With DFT-r2SCAN, we obtain for TlSmMo₂O₈ in P4/nnc, no. 126 (remark: 4f levels left out) a bandgap pressure coefficient α_P of -118 meV/GPa, a calculated band gap volume deformation potential of 6.38 eV, a calculated rate of change of the minimum vertical gap with the natural logarithm of volume of 6.45 eV and a bulk modulus of elasticity of 54.2 GPa.
With r²SCAN+rVV10, we obtain for C₁₀H₆N₂O₄ in P1̄, no. 2 a bandgap pressure coefficient α_P of -111 meV/GPa, a calculated band gap volume deformation potential of 1.23 eV, a calculated rate of change of the minimum vertical gap with the natural logarithm of volume of 0.74 eV and a bulk modulus of elasticity of 11.0 GPa.